Computed values

When the etch step (*O)SiF3 + H2O(g) → *OH + SiF3(OH)(g) (H2O breaking the last Si-O back bond; once the site has reacted with 2 HF) on OH-terminated a-SiO2, 4.1 OH/nm² (site with one Si atom initially bonded to three F (1.57, 1.57, 1.57 Å) and one O (1.59 Å), 1.45 nm² surface cell) is calculated with ωB97M-V//r²SCAN+rVV10 with a CCSD(T) cluster correction (remark: r2SCAN+rVV10 missed its lab check on barriers; one patch of a glass that a learned potential made; one site of one small amorphous model; the surface is metastable, as it has a lower form), the E(TS) − E(adsorbed state) is 1.68 eV, the energy of the TS referenced to the separated reactants is 0.89 eV and the reverse activation energy from the adsorbed products is 1.18 eV.
When the reaction H2(g) + Cl* → H* + HCl(g) (exchange with a surface group; the two bonds swap partners) at a surface Si atom on Si(001)-(2×1):Cl at an in-plane strain of −3.0% (surface cell area 2.22 nm²) is calculated with HSE06-D3(BJ)//r²SCAN+rVV10 (remark: not checked against measurements), the barrier height referenced to the adsorbed state is 2.15 eV, the apparent barrier referenced to separated reactants is 2.10 eV and the reverse activation energy from the adsorbed products is 1.57 eV.